Calculated properties

We ran PBEsol+SOC on cubic NbPt₃ (Pm3̄m) (+1% equibiaxial strain in (001)) and found that its density of electronic states g(E) within roughly 0.2 eV on either side of the Fermi level is 1.357 states/eV per atom, its mean magnitude of the group velocity on the Fermi surface is 2.143 10⁵ m/s, its strain energy E_s is 2.906 meV atom⁻¹ and its average in-plane stress (tensile positive) is 3.081 GPa.